First-principles data

Formula  Case  Theory  Remark  Result
gaseous [AlI3]2  name: aluminium triiodide dimer  G0W0@ωB97X-D3(BJ)//ωB97X-D3(BJ)  not checked against measurements  electron binding energy of occupied level 14, numbered downward from the highest with degenerate levels taken together 22.8 eV
gaseous Te(tBu)F  name: (tert-butyl)fluorotellurium  G0W0@ωB97X-D3(BJ)//ωB97X-D3(BJ)  not checked against measurements  electron binding energy of occupied level 14, numbered downward from the highest with degenerate levels taken together 20.3 eV; electron binding energy of occupied level 15, numbered downward from the highest with degenerate levels taken together 22.7 eV; electron binding energy of occupied level 16, numbered downward from the highest with degenerate levels taken together 25.9 eV; electron binding energy of occupied level 17, numbered downward from the highest with degenerate levels taken together 35.3 eV